Calculated properties

- In4Se3 [Pnnm, #58]: HSE06 with spin-orbit coupling Rashba contribution to the spin texture at the conduction band edge (HSE06) 0.00 %, valley splitting at the valence band maximum (HSE06) 0.000 meV, HSE06+SOC band gap indirectness (E_dir − Eg) 0.02 eV